First-principles data

| Compound | Symmetry | Case | Functional | Remark | Result |
|---|---|---|---|---|---|
| orthorhombic SnAuSb (001) surface | #61 | 6.6 Å thick film | PET-OMAD-S (machine-learned potential) | - | surface energy 0.4 J m-2 |
| monoclinic Nb2Zr4C3N3 | #12 | substitutional tungsten on the zirconium site, 1/12 substitution | PET-OMat-S (machine-learned potential) | - | substitution energy E_sub 3.1 eV |
| tetragonal In2CuAgS4 (100) surface | #121 | 5.6 Å thick film | vdW-DF3-opt2 | - | IP 6.0 eV |
| tetragonal Cu2PdCo5O2 | #139 | - | r2SCAN-L | - | magnetic moment 0.6 μB per atom |
| monoclinic RhCuCa3O6 | #15 | neutral lithium interstitial, 44 atoms/cell | PBEsol | doubtful | theoretical widest band gap in the vicinity of the Fermi level 1.566 eV |
| hexagonal GaNi3Te2 | #194 | two-dimensional structure, layer count 1 | HSE06+D3(BJ) | - | electronic DOS in a window of about ±0.2 eV centered on the Fermi energy 0.398 states/eV per atom |
| hexagonal AuPdO2 | #194 | neutral palladium monovacancy, 32 atoms/cell | v2-sregTM | - | electronic DOS in a window of about ±0.4 eV centered on the Fermi energy 0.460 states/eV per atom |
| cubic Cr4GeSe8 | #216 | neutral germanium-on-selenium antisite defect (3-fold site), 26 atoms/cell | v2-sregTM | - | electronic DOS in a window of about ±0.4 eV centered on the Fermi energy 0.297 states/eV per atom; spin polarisation in the vicinity of the Fermi level 35.69 %; total spin magnetic moment of the cell 20.83 μB; maximum spin magnetic moment on a single atom 2.891 μB |
| orthorhombic Ge3O4 (010) surface | #55 | 20.9 Å thick film | HSE06 | - | theoretical band gap 2.5 eV |
| tetragonal Y2MgCa (110) surface | #123 | 7.9 Å thick film | HSE12s | - | work function 3.1 eV |
| tetragonal Al4ZnNi2Ti | #139 | substitutional scandium on the titanium site, 1/4 substitution | r2SCAN | - | electronic DOS in a window of about ±0.4 eV centered on the Fermi energy 0.417 states/eV per atom |
| monoclinic AlZnCu4 (010) surface | #12 | 5.2 Å thick film | HSE06 | - | electronic DOS in a window of about ±0.2 eV centered on the Fermi energy 0.259 states/eV per atom |
| rhombohedral ordered K0.8Na0.2At (11-20) surface | #166 | 10.0 Å thick film | mBEEF | - | electron affinity χ 2.3 eV |
| monoclinic CrNbTe5 | #11 | - | PBEsol | - | magnetic moment 0.4 μB per atom |
| monoclinic MnTiSe4 | #12 | - | vdW-DF2 | - | magnetic moment 0.5 μB per atom |
| monoclinic In4Sr3Ge2 (010) surface | #12 | 4.6 Å thick film | HSE06 | - | electronic DOS in a window of about ±0.2 eV centered on the Fermi energy 0.651 states/eV per atom |
| rhombohedral Cu2NiCo (11-20) surface | #160 | 7.4 Å thick film | LDA | - | magnetic moment 0.5 μB per atom |
| rock-salt lead selenide | #225 | substitutional lithium on the lead site, 1/16 substitution | PET-MAD-S 1.6 (machine-learned potential) | - | substitution energy E_sub -0.9 eV |
| tetragonal Co2MoTi3 (101) surface | #123 | 11.4 Å thick film | HSE06 | doubtful: it includes the strain energy of another functional's geometry | surface energy 2.7 J m-2 |
| trigonal Nb2CSTe | #156 | two-dimensional structure, layer count 1 | optB88-vdW | doubtful | work function 6.0 eV |
| CrIr3 | Pm-3m | (111) surface, 6.5 Å film | mBEEF | doubtful | magnetic moment 0.5 μB per atom |
| trigonal Sn2HfS6 | #162 | - | HISS | - | theoretical band gap 2.1 eV |
| In2AlGaSSe3 | Pm | - | rev-vdW-DF2 | - | reciprocal of the direction-averaged inverse hole effective mass 0.256 m_0; modulus of rigidity (Hill average) 16.19 GPa; polycrystalline Young's modulus (Hill) 40.56 GPa; highest Γ-point phonon frequency of the simulation cell 369.1 cm-1; mixing energy relative to In2Ga2SSe3 and In2Al2SSe3 in the Pm structure -6.115 meV/atom; Hill-averaged Poisson ratio 0.253 |
| tetragonal Ni4HfP2 (001) surface | #136 | 3.5 Å thick film | HSE06 | - | IP 4.8 eV |
| monoclinic ordered In0.5GaAl0.5O3 (001) surface | #15 | 10.4 Å thick film | HSE06 | - | average nearest-neighbor distance 1.838 Å; slab thickness between the outermost nuclei 9.699 Å; shortest interatomic distance d_min 1.728 Å |
| ordered Hf0.5Ti0.5PtSe4 | - | substitutional niobium on the platinum site (site 1 of 2) in a sheet, 1/4 substitution | LDA | - | work function 5.2 eV |
| trigonal Ti2NbBa3O9 | #164 | - | PBEsol+DMFT | - | maximum long-time d-shell magnetic moment in the paramagnetic phase 0.126 μB; maximum equal-time d-shell moment 1.416 μB |
| Y4CoCu3 | Pmm2 | - | HSE06 | - | electronic DOS in a window of about ±0.4 eV centered on the Fermi energy 0.612 states/eV per atom |
| chalcopyrite silver indium telluride | - | substitutional lutetium on the indium site, 1/8 substitution | SOGGA | - | substitution energy E_sub -1.4 eV |
| orthorhombic CuPtLa2Mg4 (010) surface | #38 | 10.8 Å thick film | r2SCAN | - | electronic DOS in a window of about ±0.2 eV centered on the Fermi energy 0.644 states/eV per atom |
| In2Y3La | - | (110) slab, film thickness ca. 9 Å, Miller–Bravais indices {10-10} in the underlying hexagonal lattice | LDA | - | work function 3.7 eV |
| tetragonal NiPt3Fe4 (110) surface | #123 | 9.4 Å thick film | HSE06 | - | magnetic moment 1.9 μB per atom |